Sr$_{2}$GeS$_{4}$ [P2$_{1}$/m, No. 11], Lu$_{Sr}$ defect (site 2 of 2), 1-in-8 replacement by SCAN0 (remark: doubtful) -> theoretical largest energy gap near the Fermi level 1.815 eV, theoretical E$_{LUMO}$ − E$_{HOMO}$ 1.815 eV
rhombohedral Ba$_{2}$BiSbO$_{6}$, Sr$_{Ba}$ defect, 1-in-8 replacement by PBEsol -> theoretical largest energy gap near the Fermi level 1.877 eV, theoretical E$_{LUMO}$ − E$_{HOMO}$ 1.877 eV
BSiPN$_{4}$ [R3, No. 146], V$_{P}^{×}$ defect, 49-atom simulation cell by TPSSh -> theoretical largest energy gap near the Fermi level 2.329 eV, theoretical E$_{LUMO}$ − E$_{HOMO}$ 2.329 eV, total magnetic moment per cell 1 μB, maximum site-projected spin moment 0.286 μB
In$_{6}$GaN$_{7}$ [R$\bar{3}$, No. 148], V$_{In}^{×}$ defect, 28-atom simulation cell by PBEsol+D3(BJ) -> theoretical largest energy gap near the Fermi level 0.422 eV, theoretical E$_{LUMO}$ − E$_{HOMO}$ 0.000 eV
Ba$_{3}$SrTa$_{2}$O$_{9}$ [P$\bar{3}$m1, No. 164], Ge$_{Ta}$ defect, 1-in-4 replacement by HSE06 -> theoretical largest energy gap near the Fermi level 4.414 eV, theoretical E$_{LUMO}$ − E$_{HOMO}$ 0.000 eV, total magnetic moment per cell 1 μB, maximum site-projected spin moment 0.262 μB
wolframite-type indium vanadate [P2/c, No. 13] by DD-r2SCANH -> theoretical largest energy gap near the Fermi level 3.300 eV, theoretical E$_{LUMO}$ − E$_{HOMO}$ 3.300 eV
scandium(III) selenide (Sc$_{2}$Se$_{3}$), Cd$_{Sc}$ defect in a sheet, 1-in-14 replacement by PBEsol -> theoretical largest energy gap near the Fermi level 1.174 eV, theoretical E$_{LUMO}$ − E$_{HOMO}$ 0.000 eV
SrMnTeO$_{6}$ [P312, No. 149], Mn$_{i}^{×}$ defect, 27-atom simulation cell by HSE06 (remark: doubtful) -> theoretical largest energy gap near the Fermi level 1.439 eV
MgCd$_{5}$Te$_{6}$ [R3, No. 146], Te$_{i}^{×}$ defect, 24-atom simulation cell by HISS -> theoretical largest energy gap near the Fermi level 1.254 eV, theoretical E$_{LUMO}$ − E$_{HOMO}$ 1.254 eV
wurtz-kesterite Li$_{2}$ZnGeSe$_{4}$, Br$_{Se}$ defect (site 3 of 4), 1-in-16 replacement by LDA -> theoretical largest energy gap near the Fermi level 1.032 eV, theoretical E$_{LUMO}$ − E$_{HOMO}$ 0.114 eV; vs measured: undoped Li2ZnGeSe4 (monoclinic, Pc): band gap = 2.5 eV (approximate value)
Mg$_{2}$Zn$_{2}$Se$_{3}$Te [Cm, No. 8], Sb$_{Se}$ defect (next to 1 Mg and 3 Zn), 1-in-12 replacement by HSE06 -> theoretical largest energy gap near the Fermi level 1.399 eV, theoretical E$_{LUMO}$ − E$_{HOMO}$ 0.861 eV, total magnetic moment per cell 1 μB, maximum site-projected spin moment 0.401 μB
Fr$_{2}$Se$_{3}$ [Cc, No. 9], V$_{Fr}^{×}$ defect (7-fold site), 30-atom simulation cell by HSE06 -> theoretical largest energy gap near the Fermi level 1.324 eV, total magnetic moment per cell 1 μB, maximum site-projected spin moment 0.194 μB